cubic boron arsenide, phosphorus at the boron position, charge +1, 1 unpaired electron, no free-carrier scattering / HSE06 (partly with r²SCAN force constants) + T-matrix and Boltzmann transport (remark: the same calculation in r2SCAN missed its lab check on dopants that give free carriers; leaves out scattering by the defect's spin or reorientation; rough, as its electronic state depends on the k-points) / lattice thermal conductivity at 300 K (1e17 defects/cm³) 1590 W/(m K) / lattice thermal conductivity at 300 K (1e18 defects/cm³) 1310 W/(m K) / lattice thermal conductivity at 300 K (1e19 defects/cm³) 543 W/(m K) / lattice thermal conductivity at 300 K (1e20 defects/cm³) 121 W/(m K)
4H-silicon carbide, lithium at the silicon position, 4H polytype, quasi-cubic (k) Si site, charge -3, no free-carrier scattering, 1e20 defects/cm³, averaged over directions / r²SCAN + T-matrix and Boltzmann transport (remark: this method missed its lab check on dopants that give free carriers; the defect's scattering is probably a little low) / lattice thermal conductivity at 300 K (with only the defect's force-constant change) 241 W/(m K)
ZnInGaO4 [R3m], vacancy on O's site, ordered model, (3 Ga + 1 Zn)-coordinated O site, charge +2, no free-carrier scattering, 1e20 defects/cm³, averaged over directions / HSE06 (partly with r²SCAN force constants) + T-matrix and Boltzmann transport (remark: the same calculation in r2SCAN missed its lab check on dopants that give free carriers; the defect's scattering is probably a little low; the change in the bonds probably reaches beyond the atoms calculated; the real, disordered material conducts heat much less well; a lower structure may have been missed; this charge state may not be the stable one) / lattice thermal conductivity at 300 K (free paths limited by boundaries to 20 nm) 4.91 W/(m K) / lattice thermal conductivity at 300 K (free paths limited by boundaries to 100 nm) 8.38 W/(m K) / lattice thermal conductivity at 300 K (free paths limited by boundaries to 1000 nm) 14.1 W/(m K)
zinc-blende AlP [F-43m], Be on Al's site, charge -1, no free-carrier scattering / HSE06 (partly with r²SCAN force constants) + T-matrix and Boltzmann transport (remark: the same calculation in r2SCAN missed its lab check on dopants that give free carriers; the defect's scattering is probably a little low) / lattice thermal conductivity at 300 K (1e17 defects/cm³) 105 W/(m K) / lattice thermal conductivity at 300 K (1e18 defects/cm³) 105 W/(m K) / lattice thermal conductivity at 300 K (1e19 defects/cm³) 102 W/(m K) / lattice thermal conductivity at 300 K (1e20 defects/cm³) 82.1 W/(m K) / lattice thermal conductivity at 300 K (1e21 defects/cm³) 44.6 W/(m K)
wurtzite BeO [P63mc], In on Be's site, charge +1, no free-carrier scattering, averaged over directions / r²SCAN + T-matrix and Boltzmann transport (remark: this method missed its lab check on dopants that give free carriers; the defect's scattering is probably a little low) / lattice thermal conductivity at 300 K (1e17 defects/cm³) 352 W/(m K) / lattice thermal conductivity at 300 K (1e18 defects/cm³) 343 W/(m K) / lattice thermal conductivity at 300 K (1e19 defects/cm³) 293 W/(m K) / lattice thermal conductivity at 300 K (1e20 defects/cm³) 145 W/(m K) / lattice thermal conductivity at 300 K (1e21 defects/cm³) 32.9 W/(m K)
alpha-aluminium oxide [R-3c, #167], nitrogen at the oxygen position, neutral, 1 unpaired electron, averaged over directions / HSE06 (partly with r²SCAN force constants) + T-matrix and Boltzmann transport (remark: the same calculation in r2SCAN missed its lab check; leaves out scattering by the defect's spin or reorientation) / lattice thermal conductivity at 300 K (1e17 defects/cm³) 37.3 W/(m K) / lattice thermal conductivity at 300 K (1e18 defects/cm³) 37.3 W/(m K) / lattice thermal conductivity at 300 K (1e19 defects/cm³) 37.2 W/(m K) / lattice thermal conductivity at 300 K (1e20 defects/cm³) 36.3 W/(m K) / lattice thermal conductivity at 300 K (1e21 defects/cm³) 30.9 W/(m K)
zinc-blende BP [F-43m], Sb on P's site, neutral / r²SCAN + T-matrix and Boltzmann transport (remark: this method missed its lab check) / lattice thermal conductivity at 300 K (1e17 defects/cm³) 466 W/(m K) / lattice thermal conductivity at 300 K (1e18 defects/cm³) 426 W/(m K) / lattice thermal conductivity at 300 K (1e19 defects/cm³) 311 W/(m K) / lattice thermal conductivity at 300 K (1e20 defects/cm³) 151 W/(m K) / lattice thermal conductivity at 300 K (1e21 defects/cm³) 46.8 W/(m K)
zinc-blende InP [F-43m], Au on In's site, charge -2, no free-carrier scattering, 1e20 defects/cm³ / HSE06 (partly with r²SCAN force constants) + T-matrix and Boltzmann transport (remark: the same calculation in r2SCAN missed its lab check on dopants that give free carriers; the defect's scattering is probably a little low) / lattice thermal conductivity at 300 K (free paths limited by boundaries to 20 nm) 3.68 W/(m K) / lattice thermal conductivity at 300 K (free paths limited by boundaries to 100 nm) 7.80 W/(m K) / lattice thermal conductivity at 300 K (free paths limited by boundaries to 1000 nm) 14.3 W/(m K)
diamond (carbon), substitutional yttrium impurity, charge -1, no free-carrier scattering / r²SCAN + T-matrix and Boltzmann transport (remark: this method missed its lab check on dopants that give free carriers) / lattice thermal conductivity at 300 K (1e17 defects/cm³) 2310 W/(m K) / lattice thermal conductivity at 300 K (1e18 defects/cm³) 2140 W/(m K) / lattice thermal conductivity at 300 K (1e19 defects/cm³) 1360 W/(m K) / lattice thermal conductivity at 300 K (1e20 defects/cm³) 386 W/(m K)
β-silicon nitride [P6<sub>3</sub>/m, #176], calcium at the silicon position, charge -2, no free-carrier scattering, 1e20 defects/cm³ / HSE06 (partly with r²SCAN force constants) + T-matrix and Boltzmann transport (remark: the same calculation in r2SCAN missed its lab check on dopants that give free carriers; the defect's scattering is probably a little low; this method makes the pure crystal's conductivity far too high) / lattice thermal conductivity at 300 K (perpendicular to c) 45.1 W/(m K) / lattice thermal conductivity at 300 K (along c) 79.6 W/(m K)
diamond-cubic Ge [Fd-3m], B on Ge's site, charge -1, no free-carrier scattering / HSE06 (partly with r²SCAN force constants) + T-matrix and Boltzmann transport (remark: the same calculation in r2SCAN missed its lab check on dopants that give free carriers; from a small supercell, whose images affect the defect strongly) / lattice thermal conductivity at 300 K (1e17 defects/cm³) 66.5 W/(m K) / lattice thermal conductivity at 300 K (1e18 defects/cm³) 66.2 W/(m K) / lattice thermal conductivity at 300 K (1e19 defects/cm³) 64.0 W/(m K) / lattice thermal conductivity at 300 K (1e20 defects/cm³) 52.3 W/(m K) / lattice thermal conductivity at 300 K (1e21 defects/cm³) 28.8 W/(m K)
zinc(II) oxide, arsenic at the zinc position, charge +1, no free-carrier scattering, 1e20 defects/cm³ / r²SCAN + T-matrix and Boltzmann transport (remark: this method missed its lab check on dopants that give free carriers; the defect's scattering is probably a little low) / lattice thermal conductivity at 300 K (perpendicular to c) 23.4 W/(m K) / lattice thermal conductivity at 300 K (along c) 27.0 W/(m K)
aluminum arsenide, iron interstitial, neutral, 2 unpaired electrons, 1e20 defects/cm³ / HSE06 (partly with r²SCAN force constants) + T-matrix and Boltzmann transport (remark: the same calculation in r2SCAN missed its lab check; leaves out scattering by the defect's spin or reorientation) / lattice thermal conductivity at 300 K (with only the defect's force-constant change, as if it had no mass) 72.7 W/(m K)
diamond cubic Si [Fd-3m], interstitial As, charge +1, no free-carrier scattering / r²SCAN + T-matrix and Boltzmann transport (remark: this method missed its lab check on dopants that give free carriers) / lattice thermal conductivity at 300 K (1e17 defects/cm³) 164 W/(m K) / lattice thermal conductivity at 300 K (1e18 defects/cm³) 155 W/(m K) / lattice thermal conductivity at 300 K (1e19 defects/cm³) 119 W/(m K) / lattice thermal conductivity at 300 K (1e20 defects/cm³) 57.1 W/(m K)
β-gallia, platinum at the gallium position, octahedral Ga site, charge +1, no free-carrier scattering, averaged over directions / r²SCAN + T-matrix and Boltzmann transport (remark: this method missed its lab check on dopants that give free carriers; the defect's scattering is probably a little low) / lattice thermal conductivity at 300 K (1e17 defects/cm³) 18.7 W/(m K) / lattice thermal conductivity at 300 K (1e18 defects/cm³) 18.7 W/(m K) / lattice thermal conductivity at 300 K (1e19 defects/cm³) 18.5 W/(m K) / lattice thermal conductivity at 300 K (1e20 defects/cm³) 16.6 W/(m K) / lattice thermal conductivity at 300 K (1e21 defects/cm³) 10.0 W/(m K)
zinc-blende GeSi [F-43m, #216], ruthenium at the germanium position, ordered model, neutral / PBEsol (partly with r²SCAN force constants) + T-matrix and Boltzmann transport (remark: the same calculation in r2SCAN missed its lab check; from a small supercell, whose images affect the defect strongly; the real, disordered material conducts heat much less well) / lattice thermal conductivity at 300 K (1e17 defects/cm³) 109 W/(m K) / lattice thermal conductivity at 300 K (1e18 defects/cm³) 108 W/(m K) / lattice thermal conductivity at 300 K (1e19 defects/cm³) 100 W/(m K) / lattice thermal conductivity at 300 K (1e20 defects/cm³) 68.3 W/(m K) / lattice thermal conductivity at 300 K (1e21 defects/cm³) 30.1 W/(m K)